Simulation summary

| compound | case | theory | remark | result |
|---|---|---|---|---|
| MoCl4* dissociation to MoCl3* + Cl* on O/Mo(110) with 10.7 O atoms/nm² | 1.12 nm² surface supercell | RPBE//rev-vdW-DF2 | the layer has a lower arrangement that the search missed | E_TS relative to the gas-phase reactant -0.32 eV; ΔE_a,app (covered − clean), with gas-phase reference states 3.12 eV |
| reaction Ru(EtCp)(dmpd)* → Ru(CH3C(CH)CHC(CH2)CH3)(EtCp)* + H* on Ru(0001) precovered with 5.0 H per nm² | 1.59 nm² cell, dmpd: 2,4-dimethylpentadienyl | r2SCAN+rVV10//rev-vdW-DF2 | the same calculation in rev-vdW-DF2 missed its lab check on clean surfaces' barriers; the search may have missed a lower arrangement of the layer; any barrier to entering the layer is left out | E_TS relative to the gas-phase reactant -1.44 eV |
| elementary step Si2H6_ad → 2 SiH3_ad on Rh(111) with a Cl precoverage of 4.0 × 10¹⁴ atoms/cm² | 1.01 nm² surface supercell | optB88-vdW//rev-vdW-DF2 | the same calculation in rev-vdW-DF2 missed its lab check on clean surfaces' barriers; the path may rise further; any barrier to entering the layer is left out; only an estimate, as no saddle converged; further bonds break past the saddle | E_TS relative to the gas-phase reactant -0.69 eV |
| I transfer to the surface (SiH2I2* → SiH2I* + I*) on the Si-terminated (112) slab of tetragonal MoSi2 with a preadsorbed O layer of 12.1 atoms nm⁻² | 1.24 nm² surface supercell | RPBE//rev-vdW-DF2 | the layer has a lower arrangement that the search missed; the barrier may be too high, as the path starts above the reactants' lowest state; the surface itself rearranges; the layer rearranges into a higher form than its reference, and a lower one may exist; may include a further rebuilding of the surface | E_TS relative to the gas-phase reactant 3.85 eV |
| the reaction SiH(CH3)3* → SiH(CH3)2* + CH3* on Co(0001) | - | RPBE//rev-vdW-DF2 | it probably has a faster way to split | E_TS relative to the gas-phase reactant 2.32 eV |
| Al–ligand bond scission on Al-terminated Al3Ti(110) (Al(CH3CH(CH3)O)(CH3)2* → Al(CH3)2* + CH3CH(CH3)O*) | - | optB88-vdW//rev-vdW-DF2 | the same calculation in rev-vdW-DF2 missed its lab check; only an estimate, as no saddle converged; a reactant or product has no intact minimum | E_TS relative to the gas-phase reactant -1.41 eV |
| CH3CHCH2* → CH2CHCH2* + H* on Si-precovered Co/Si-terminated CoSi(100) (15.4 Si/nm²) | 1.17 nm² surface supercell | RPBE//rev-vdW-DF2 | the barrier may be too high, as the path starts above the reactants' lowest state; the surface itself rearranges; the layer rearranges into a higher form than its reference, and a lower one may exist | E_TS relative to the gas-phase reactant 0.62 eV; ΔE_a,app (covered − clean), with gas-phase reference states 0.35 eV |
| the reaction Si3H8* → SiH3SiH2SiH2* + H* on Si-terminated C49-TiSi2(021) (axes a < c < b) | - | optB88-vdW//rev-vdW-DF2 | the same calculation in rev-vdW-DF2 missed its lab check; the barrier may be too low, as DFT didn't follow the whole path | E_TS relative to the gas-phase reactant -0.60 eV |
| reaction chd* → cyclo[CH2CHCHCHCHCH]* + H* on Ir(111) precovered with 11.6 F per nm² | 1.03 nm² cell, chd: 1,3-cyclohexadiene | rev-vdW-DF2 | this method missed its lab check on clean surfaces' barriers; any barrier to entering the layer is left out | E_TS relative to the gas-phase reactant -2.71 eV |
| decomposition of surface-bound SiI3OCH3 to surface-bound CH3O and SiI3 on silicon-terminated TaSi2(10-12) | - | RPBE//rev-vdW-DF2 | the path may rise further; only an estimate, as no saddle converged; further bonds break past the saddle | E_TS relative to the gas-phase reactant 0.97 eV |
| Si2H6(ads) → 2 SiH3(ads) on CoSi2(111) with Si termination | - | r2SCAN+rVV10//rev-vdW-DF2 | the same calculation in rev-vdW-DF2 missed its lab check | E_TS relative to the gas-phase reactant 0.39 eV |
| Al(CH3)2Cl* dissociation to Al(CH3)Cl* and CH3* on the Al-terminated θ-CuAl2(001) surface at an acac precoverage of 2.2 nm⁻² | 1.83 nm² cell, acac: acetylacetonate | optB88-vdW//rev-vdW-DF2 | the same calculation in rev-vdW-DF2 missed its lab check on clean surfaces' barriers; the layer has a lower arrangement that the search missed; the surface itself rearranges; any barrier to entering the layer is left out | E_TS relative to the gas-phase reactant -0.87 eV |